tetragonal Ga6P5As (P-4m2, no. 115), uniaxially strained by +1% along [100]; PET-MAD-S 1.6 (machine-learned potential); strain energy per atom: 0.731 meV atom⁻¹; uniaxial tensile stress (negative in compression): 1.172 GPa
trigonal WNbS3Te (P3m1, no. 156); PBE+D3(BJ); enthalpy of formation: -0.84 eV atom⁻¹